{"formula": "Er2Mg3Ru", "sg": "P4/mmm", "xc": "r2SCAN meta-GGA", "ħω_p,a [eV]": 4.9, "ħω_p,c [eV]": 5.0}
{"formula": "In2Te", "sg": "P-3m1", "xc": "r2SCAN meta-GGA", "ħω_p,a [eV]": 4.2, "ħω_p,c [eV]": 4.9}
{"formula": "Al9Co2", "sg": "P2_1/c", "xc": "r2SCAN meta-GGA", "plasma frequency [eV]": 3.2, "square root of the mean-square Fermi velocity [×10⁶ m/s]": 0.48, "N(E_F) for both spins [per eV per atom]": 0.25, "λ_e-ph": 0.27, "electron–phonon transport coupling constant λ_tr": 0.27, "phonon energy at which the cumulative transport electron-phonon coupling reaches half its total [meV]": 28}
{"formula": "InAgY2", "sg": "Fm-3m", "xc": "r2SCAN meta-GGA", "plasma frequency [eV]": 2.9, "square root of the mean-square Fermi velocity [×10⁶ m/s]": 0.37, "Allen–Dynes logarithmically averaged phonon energy [meV]": 7.3, "root-mean-square phonon energy ħω_2 weighted by electron–phonon coupling [meV]": 10, "electron-phonon coupling constant λ times mean square phonon energy [meV²]": 39, "phonon energy at 50% of the integrated e-ph coupling strength λ [meV]": 5.9}
{"formula": "AlHf4As", "sg": "I422", "xc": "PBEsol + spin-orbit coupling", "plasma frequency [eV]": 2.8, "square root of the mean-square Fermi velocity [×10⁶ m/s]": 0.41, "N(E_F) for both spins [per eV per atom]": 0.34, "λ_e-ph": 0.22, "electron–phonon transport coupling constant λ_tr": 0.22, "phonon energy at which the cumulative transport electron-phonon coupling reaches half its total [meV]": 13}
{"formula": "Zr5CSb3", "sg": "P6_3/mcm", "xc": "PBEsol + spin-orbit coupling", "ħω_p,a [eV]": 1.8, "ħω_p,c [eV]": 2.7}
{"formula": "Sc3Se4", "sg": "Cmmm", "xc": "r2SCAN meta-GGA", "plasma frequency [eV]": 3.4, "square root of the mean-square Fermi velocity [×10⁶ m/s]": 0.59, "Allen–Dynes logarithmically averaged phonon energy [meV]": 21, "root-mean-square phonon energy ħω_2 weighted by electron–phonon coupling [meV]": 22, "electron-phonon coupling constant λ times mean square phonon energy [meV²]": 120, "phonon energy at 50% of the integrated e-ph coupling strength λ [meV]": 21}
{"formula": "CuPt2Mg3Y3", "sg": "P-62m", "xc": "PBEsol + spin-orbit coupling", "plasma frequency [eV]": 3.4, "square root of the mean-square Fermi velocity [×10⁶ m/s]": 0.34, "N(E_F) for both spins [per eV per atom]": 0.76, "λ_e-ph": 0.42, "electron–phonon transport coupling constant λ_tr": 0.43, "phonon energy at which the cumulative transport electron-phonon coupling reaches half its total [meV]": 13}
{"formula": "Ru2Y3Ge3", "sg": "Cmcm", "xc": "r2SCAN meta-GGA", "ħω_p,a [eV]": 2.8, "b-axis plasma energy [eV]": 1.8, "ħω_p,c [eV]": 1.8}
{"formula": "NiNb4P", "sg": "P4/mcc", "xc": "r2SCAN meta-GGA", "plasma frequency [eV]": 3.0, "square root of the mean-square Fermi velocity [×10⁶ m/s]": 0.27, "N(E_F) for both spins [per eV per atom]": 0.75, "λ_e-ph": 0.53, "electron–phonon transport coupling constant λ_tr": 0.57, "phonon energy at which the cumulative transport electron-phonon coupling reaches half its total [meV]": 19}
{"formula": "fcc scandium dihydride", "xc": "r2SCAN meta-GGA", "plasma frequency [eV]": 4.8, "square root of the mean-square Fermi velocity [×10⁶ m/s]": 0.60, "N(E_F) for both spins [per eV per atom]": 0.22, "λ_e-ph": 0.31, "electron–phonon transport coupling constant λ_tr": 0.40, "phonon energy at which the cumulative transport electron-phonon coupling reaches half its total [meV]": 30}
{"formula": "Ca2Pd2Ag", "sg": "Immm", "xc": "r2SCAN meta-GGA", "plasma frequency [eV]": 4.8, "square root of the mean-square Fermi velocity [×10⁶ m/s]": 0.80, "Allen–Dynes logarithmically averaged phonon energy [meV]": 10, "root-mean-square phonon energy ħω_2 weighted by electron–phonon coupling [meV]": 14, "electron-phonon coupling constant λ times mean square phonon energy [meV²]": 27, "phonon energy at 50% of the integrated e-ph coupling strength λ [meV]": 9.7}
{"formula": "TiAlN2", "sg": "P4/mmm", "xc": "r2SCAN meta-GGA", "ħω_p,a [eV]": 6.2, "ħω_p,c [eV]": 5.5}
{"formula": "Ir2CaGe2", "sg": "I4/mmm", "xc": "PBEsol + spin-orbit coupling", "plasma frequency [eV]": 4.1, "square root of the mean-square Fermi velocity [×10⁶ m/s]": 0.64, "Allen–Dynes logarithmically averaged phonon energy [meV]": 15, "root-mean-square phonon energy ħω_2 weighted by electron–phonon coupling [meV]": 18, "electron-phonon coupling constant λ times mean square phonon energy [meV²]": 82, "phonon energy at 50% of the integrated e-ph coupling strength λ [meV]": 14}
{"formula": "rutile iridium oxide", "xc": "r2SCAN meta-GGA", "plasma frequency [eV]": 3.9, "square root of the mean-square Fermi velocity [×10⁶ m/s]": 0.37, "N(E_F) for both spins [per eV per atom]": 0.47, "λ_e-ph": 0.17, "electron–phonon transport coupling constant λ_tr": 0.18, "phonon energy at which the cumulative transport electron-phonon coupling reaches half its total [meV]": 71}
{"formula": "MnPtAl", "sg": "P63/mmc", "xc": "DFT (PBEsol)", "plasma frequency of the majority-spin carriers [eV]": 4.0, "Fermi-level DOS of majority-spin electrons [per eV per atom]": 0.20, "EPC constant λ (majority spin)": 0.23, "majority-spin transport electron-phonon coupling constant": 0.24, "spin-resolved plasma frequency (minority channel) [eV]": 3.7, "N(E_F) for minority spin [per eV per atom]": 0.37}
{"formula": "Ti6Ge5", "sg": "Ibam", "xc": "r2SCAN meta-GGA", "ħω_p,a [eV]": 1.8, "b-axis plasma energy [eV]": 1.3, "ħω_p,c [eV]": 2.8}
{"formula": "Al4Ru3Ni", "sg": "Pmmm", "xc": "r2SCAN meta-GGA", "ħω_p,a [eV]": 5.3, "b-axis plasma energy [eV]": 5.8, "ħω_p,c [eV]": 5.0}
{"formula": "AlZr4C2", "sg": "Cmcm", "xc": "r2SCAN meta-GGA", "ħω_p,a [eV]": 4.4, "b-axis plasma energy [eV]": 2.9, "ħω_p,c [eV]": 2.5}
{"formula": "Ni4YB", "sg": "P6/mmm", "xc": "r2SCAN meta-GGA", "plasma frequency [eV]": 3.6, "square root of the mean-square Fermi velocity [×10⁶ m/s]": 0.41, "Allen–Dynes logarithmically averaged phonon energy [meV]": 19, "root-mean-square phonon energy ħω_2 weighted by electron–phonon coupling [meV]": 27, "electron-phonon coupling constant λ times mean square phonon energy [meV²]": 160, "phonon energy at 50% of the integrated e-ph coupling strength λ [meV]": 18}
{"formula": "Au2Mg2Ba", "sg": "I4/mmm", "xc": "r2SCAN meta-GGA", "plasma frequency [eV]": 4.7, "square root of the mean-square Fermi velocity [×10⁶ m/s]": 0.72, "N(E_F) for both spins [per eV per atom]": 0.41, "λ_e-ph": 0.28, "electron–phonon transport coupling constant λ_tr": 0.28, "phonon energy at which the cumulative transport electron-phonon coupling reaches half its total [meV]": 8.1}
{"formula": "Sm2Pd2Cd", "sg": "P4/mbm", "xc": "r2SCAN meta-GGA", "plasma frequency [eV]": 3.8, "square root of the mean-square Fermi velocity [×10⁶ m/s]": 0.42, "N(E_F) for both spins [per eV per atom]": 0.70, "λ_e-ph": 0.60, "electron–phonon transport coupling constant λ_tr": 0.55, "phonon energy at which the cumulative transport electron-phonon coupling reaches half its total [meV]": 9.3}
{"formula": "Ti5Ge4", "sg": "Pnma", "xc": "DFT (PBEsol)", "ħω_p,a [eV]": 1.6, "b-axis plasma energy [eV]": 1.5, "ħω_p,c [eV]": 1.8}
{"formula": "CdNi4Lu", "sg": "F-43m", "xc": "r2SCAN meta-GGA", "plasma frequency [eV]": 3.8, "square root of the mean-square Fermi velocity [×10⁶ m/s]": 0.34, "N(E_F) for both spins [per eV per atom]": 0.65, "λ_e-ph": 0.14, "electron–phonon transport coupling constant λ_tr": 0.15, "phonon energy at which the cumulative transport electron-phonon coupling reaches half its total [meV]": 19}
{"formula": "Co2MnTi", "sg": "P4/mmm", "xc": "DFT (PBEsol)", "plasma frequency of the majority-spin carriers [eV]": 2.6, "Fermi-level DOS of majority-spin electrons [per eV per atom]": 0.28, "EPC constant λ (majority spin)": 0.19, "majority-spin transport electron-phonon coupling constant": 0.20, "spin-resolved plasma frequency (minority channel) [eV]": 2.3, "N(E_F) for minority spin [per eV per atom]": 0.11}
{"formula": "NbSiAs", "sg": "P4/nmm", "xc": "r2SCAN meta-GGA", "plasma frequency [eV]": 2.1, "square root of the mean-square Fermi velocity [×10⁶ m/s]": 0.44, "Allen–Dynes logarithmically averaged phonon energy [meV]": 20, "root-mean-square phonon energy ħω_2 weighted by electron–phonon coupling [meV]": 25, "electron-phonon coupling constant λ times mean square phonon energy [meV²]": 100, "phonon energy at 50% of the integrated e-ph coupling strength λ [meV]": 20}
{"formula": "Zr2Hf2C3", "sg": "C2/m", "xc": "r2SCAN meta-GGA", "plasma frequency [eV]": 3.7, "square root of the mean-square Fermi velocity [×10⁶ m/s]": 0.49, "N(E_F) for both spins [per eV per atom]": 0.32, "λ_e-ph": 0.33, "electron–phonon transport coupling constant λ_tr": 0.36, "phonon energy at which the cumulative transport electron-phonon coupling reaches half its total [meV]": 29}
{"formula": "CdZr2", "sg": "I4/mmm", "xc": "r2SCAN meta-GGA", "ħω_p,a [eV]": 4.3, "ħω_p,c [eV]": 3.9}
{"formula": "AgCa2Si3", "sg": "Fmmm", "xc": "r2SCAN meta-GGA", "ħω_p,a [eV]": 2.4, "b-axis plasma energy [eV]": 1.6, "ħω_p,c [eV]": 1.8}
{"formula": "MnLaSi2", "sg": "Cmcm", "xc": "DFT (PBEsol)", "spin-resolved plasma frequency ω_p (each spin) [eV]": 1.3, "density of states at the Fermi level per spin [per eV per atom]": 0.44, "EPC constant λ (each spin)": 0.88, "transport e-ph coupling strength for each spin direction": 0.86}
{"formula": "hafnium tin carbide MAX phase", "sg": "P6_3/mmc", "xc": "PBEsol + spin-orbit coupling", "ħω_p,a [eV]": 5.4, "ħω_p,c [eV]": 3.6}
{"formula": "Al4CoY2Ge2", "sg": "I4/mmm", "xc": "r2SCAN meta-GGA", "plasma frequency [eV]": 3.0, "square root of the mean-square Fermi velocity [×10⁶ m/s]": 0.57, "N(E_F) for both spins [per eV per atom]": 0.20, "λ_e-ph": 0.16, "electron–phonon transport coupling constant λ_tr": 0.17, "phonon energy at which the cumulative transport electron-phonon coupling reaches half its total [meV]": 20}